* potassium zinc neptunium oxide KZnNpO₅ (C2/c): r2SCAN shifted to the HSE06 gap + spin-orbit coupling refractive index at 589 nm in a direction 4° from the a axis 2.14, real part of the refractive index for E ∥ b at 589 nm 2.15, RI at 589 nm (close to the ab-plane normal) 2.18
* rubidium uranium oxide Rb₄U₃O₁₀ (Cmmm): r2SCAN+U shifted to the HSE06 gap refractive index at 589 nm for light polarized along a 2.01, real part of the refractive index for E ∥ b at 589 nm 2.02, refractive index at 589 nm for light polarized along c 2.01
* W₂Cs₃NCl₁₀ (I4/mmm): r2SCAN+U+rVV10 shifted to the HSE06 gap no(589 nm) 2.04, refractive index at 589 nm for light polarized along c 2.32
* rubidium thallium nickel chloride RbTlNiCl₆ (P312): r2SCAN+U+rVV10 shifted to the HSE06 gap no(589 nm) 1.86, refractive index at 589 nm for light polarized along c 1.80